[vdW-DF] Ag₂Al₄CuIr (P3m1): D(E) averaged from about 0.4 eV below to about 0.4 eV above E_F = 0.249 states/eV per atom
[hybrid DFT (HSE06)] AgAu₂Mg₂Sc₂Zn (P4̄m2): D(E) averaged from about 0.4 eV below to about 0.4 eV above E_F = 0.431 states/eV per atom
[DFT (r2SCAN)] NiPd₅ (R32), Co substitutional on Pd (Co_Pd) (next to 3 Ni and 9 Pd), 1 out of 20: D(E) averaged from about 0.4 eV below to about 0.4 eV above E_F = 1.103 states/eV per atom, electron spin polarization in an energy window around E_F = -44.81 %, total magnetic moment per cell = 12.05 μ_B, largest atomic spin magnetic moment = 2.361 μ_B
[hybrid DFT (HSE06)] SiTaV (P6̄2m): D(E) averaged from about 0.4 eV below to about 0.4 eV above E_F = 0.176 states/eV per atom, electron spin polarization in an energy window around E_F = -19.00 %, largest atomic spin magnetic moment = 1.546 μ_B
[DFT (r2SCAN)] Nb₃Si₂ (P4/mbm), Au substitutional on Si (Au_Si), 1 out of 12: D(E) averaged from about 0.4 eV below to about 0.4 eV above E_F = 0.478 states/eV per atom
[DFT (r2SCAN)] FeMnSi₂ (P4/mmm), Co substitutional on Fe (Co_Fe), 1 out of 8: D(E) averaged from about 0.4 eV below to about 0.4 eV above E_F = 0.669 states/eV per atom
[DFT-PBEsol] FeZn2Al6 (P-62m): D(E) averaged from about 0.4 eV below to about 0.4 eV above E_F = 0.433 states/eV per atom
[DFT (r2SCAN)] Ba₂Ga₃Ge₄In (P4̄m2), Cd substitutional on In (Cd_In), 1 out of 4: D(E) averaged from about 0.4 eV below to about 0.4 eV above E_F = 0.295 states/eV per atom
[AM05] MgRu₂Sc₃ (P4/mmm), Pt substitutional on Ru (Pt_Ru), 1 out of 8: D(E) averaged from about 0.4 eV below to about 0.4 eV above E_F = 0.545 states/eV per atom
[r2SCAN+SOC] GeScZn₂ (P4/mmm), In substitutional on Ge (In_Ge), 1 out of 8: D(E) averaged from about 0.4 eV below to about 0.4 eV above E_F = 0.285 states/eV per atom
[N12] Al₂Co₂IrPtTi₂ (P4̄m2) (remark: doubtful: the average over energy may be far from the value at the Fermi level itself, and can even change the other way): D(E) averaged from about 0.4 eV below to about 0.4 eV above E_F = 0.631 states/eV per atom
[DFT-PBEsol] HfTaC2 (P3m1), Zr substituting for Hf (site 1 of 3), 1 in 9: D(E) averaged from about 0.4 eV below to about 0.4 eV above E_F = 0.252 states/eV per atom
[DFT (LDA)] A15 IrTi₃ (Pm3̄n), Au substitutional on Ir (Au_Ir), 1 out of 8: D(E) averaged from about 0.4 eV below to about 0.4 eV above E_F = 1.350 states/eV per atom
[DFT (r2SCAN)] Sc5ZrIn4 (P4/mmm), neutral In-on-Zr antisite, 40-atom cell: D(E) averaged from about 0.4 eV below to about 0.4 eV above E_F = 0.825 states/eV per atom
[HSE06+D3(BJ)] SbTe₂Ti₂ (R3̄m), neutral Te vacancy (V_Te), 35-atom simulation cell: D(E) averaged from about 0.4 eV below to about 0.4 eV above E_F = 0.550 states/eV per atom
[DFT-PBEsol] CN₇V₂W₆ (P3m1), S substitutional on N (S_N) (site 3 of 7), doped with 4.76% sulfur: D(E) averaged from about 0.4 eV below to about 0.4 eV above E_F = 0.419 states/eV per atom
[DFT (LDA)] Nb₂S₂SeTe (Pm): D(E) averaged from about 0.4 eV below to about 0.4 eV above E_F = 0.755 states/eV per atom
[SCAN+rVV10] CuMg₄O₅ (I4/mmm), Bi substitutional on Cu (Bi_Cu), 1 out of 5: D(E) averaged from about 0.4 eV below to about 0.4 eV above E_F = 0.068 states/eV per atom, electron spin polarization in an energy window around E_F = -86.89 %, total magnetic moment per cell = 3 μ_B, largest atomic spin magnetic moment = 0.517 μ_B
[MS-B86bl] Bi₂InTe₄ (R3̄m), neutral Bi self-interstitial (Biᵢ), 28-atom simulation cell: D(E) averaged from about 0.4 eV below to about 0.4 eV above E_F = 0.262 states/eV per atom
[DFT (r2SCAN)] CaPd2GeSi (I4mm), Al substituting for Si, 1 in 5: D(E) averaged from about 0.4 eV below to about 0.4 eV above E_F = 0.490 states/eV per atom
[MS-B86bl] Ti2NiSi2 (P4/mbm): D(E) averaged from about 0.4 eV below to about 0.4 eV above E_F = 0.549 states/eV per atom
[DFT (r2SCAN)] Ni₃Sr (R3̄m): D(E) averaged from about 0.4 eV below to about 0.4 eV above E_F = 0.863 states/eV per atom, electron spin polarization in an energy window around E_F = -53.19 %, largest atomic spin magnetic moment = 0.494 μ_B
[DFT-PBEsol] A15 PdV₃ (Pm3̄n), Ga substitutional on Pd (Ga_Pd), doped with 12.5% gallium: D(E) averaged from about 0.4 eV below to about 0.4 eV above E_F = 1.226 states/eV per atom
[DFT-PBEsol] V5SeS3 (Cm): D(E) averaged from about 0.4 eV below to about 0.4 eV above E_F = 0.641 states/eV per atom, mixing enthalpy with respect to I4/m V₅Se₄ and I4/m V₅S₄ = 3.185 meV per atom